Simulation summary

According to MACE-MPA-0 (machine-learned potential), Si substituting for C in Hf2CN [R3m] (1 in 7) has a substitutional energy of 2.0 eV. At the HISS level, a (100) film of IrCu (approx. thickness: 11 Å, orientation: {111} (parent cubic basis), substitution: Al for outermost Cu) shows a calculated E_gap of 0.0 eV. According to MS-PBEl, Ni2BiSbAsP [P21] (remark: doubtful: it includes the strain energy of another functional's geometry) has a formation energy from the elements of -0.2 eV/atom. According to DFT-HSE06, substitutional cobalt on the platinum site (CoPt) (site 3 of 4) in TiPt4Pd3Si8 [#6] (1 of 8 replaced) has a substitutional energy of 1.2 eV. At the optB86b-vdW level, substitutional tungsten on the chromium site (W_Cr) in VCr2AlB4 [#47] (1 of 8 replaced) shows a density of states within about 0.4 eV of the Fermi energy of 0.391 states/eV per atom. At the DFT-r2SCAN level, a (11-20)-oriented Zr3NbC2N2 surface [#166] (8.1 Å thick layer) shows a vacuum work function of 2.9 eV. At the HISS level, Co2Ni3Ru3Ge2Si6 [#1] shows a calculated E_gap of 0.0 eV. At the DFT-r2SCAN level, a (11-20)-oriented Al2AsSb surface [#156] (4.2 Å thick layer) shows a calculated E_gap of 2.0 eV. At the DFT-r2SCAN level, substitutional aluminum on the zinc site (AlZn) (next to 4 Te) in Cd2Zn2STe3 [#6] (1 of 8 replaced) shows a cell parameter a of 7.110 Å, a b lattice parameter of 4.399 Å, a c lattice constant of 7.579 Å, a ⟨dNN⟩ (dopant site, 4-fold coordination) of 2.665 Å and a volumetric strain based on volume per atom of 1.269 %. At the DFT-r2SCAN level, a neutral missing plutonium atom (VPu) in plutonium disilicide [#191] (periodic cell with 36 atoms) (remark: not the ground state) shows a density of states within about 0.4 eV of the Fermi energy of 1.026 states/eV per atom, a spin polarization ratio near the Fermi energy of 52.80 %, a M_tot per cell of 59.54 μB and a largest atomic spin magnetic moment of 5.124 μB. According to DFT-r2SCAN, a (001) film of MoCoGe (thickness t ≈ 14 Å (ordered-cell indices), Zr substitution at the outermost Mo sites) (remark: doubtful) has a vacuum work function of 3.6 eV. At the r2SCAN+rVV10 level, a neutral missing titanium atom (VTi) (site 6 of 6) in Ti6PtNiSi8 [#6] (pure-element reservoirs, 32-atom supercell) shows a ΔEf of 2.1 eV. According to PET-OMat-S (machine-learned potential), a neutral missing silver atom (VAg) (next to 3 Ag, 8 Ca and 3 Rh) in Ca4RhAg3 [#166] (pure-element reservoirs, 32-atom supercell) has a ΔEf of 0.5 eV. At the DFT-PBEsol level, GdPd2Ge2 [#69] shows a calculated E_gap of 0.0 eV. At the DFT-HSE06 level, AgBi3Te4 [#139] shows a formation energy from the elements of -0.1 eV/atom. According to optB88-vdW, RuIr2Cu2Al4 [#119] has a density of states within about 0.2 eV of the Fermi energy of 0.722 states/eV per atom. At the r2SCAN+SOC level, a neutral Nb vacancy (16-fold site) in Ta2Nb4Si5 [C2/c] (44-atom cell) shows a density of states within about 0.4 eV of the Fermi energy of 0.442 states/eV per atom. According to DFT-r2SCAN, a (100)-oriented MgAgCu2 surface [#119] (5.8 Å thick layer) (remark: doubtful) has a vacuum work function of 4.2 eV. According to rMS-RPBEl, a (110)-oriented Ti3Rh2Pd surface [#123] (8.2 Å thick layer) has a vacuum work function of 4.0 eV. According to DFT-r2SCAN, substitutional tellurium on the silicon site (TeSi) in hexagonal chromium disilicide (1 of 18 replaced) has a substitutional energy of 4.8 eV. According to DFT-HSE06, substitutional potassium on the strontium site (KSr) in SrMg6Al2 [#123] (1 of 4 replaced) has a substitutional energy of 1.6 eV. According to MS0, TlAlSe2 [#140] has a formation energy from the elements of -0.8 eV/atom. According to DFT-r2SCAN, Al6N2P3As [Cm] has a cell parameter a of 13.57 Å, a b lattice parameter of 3.628 Å and a c lattice constant of 8.484 Å. According to MACE-MPA-0 (machine-learned potential), Ti3Re8Al [#156] has a V/N of 16 Å^3/atom.